{"compound": "Ba3Ni2O6(101) slab", "space_group": "I4/mmm, tetragonal", "system": "d_slab = 7.6 Å", "method": "DFT-HSE06", "total magnetic moment per atom [μ_B/atom]": 0.36}
{"compound": "UPdSn", "space_group": "P63/mmc", "system": "(10-10) surface, 17.0 Å film", "method": "DFT-r2SCAN", "total magnetic moment per atom [μ_B/atom]": 0.98}
{"compound": "Co4MnAlGa2", "space_group": "P4/mmm, tetragonal", "method": "DFT-HSE06", "total magnetic moment per atom [μ_B/atom]": 0.96}
{"compound": "MgFe4Rh5", "space_group": "P4/mmm, tetragonal", "method": "HSE03", "total magnetic moment per atom [μ_B/atom]": 1.86}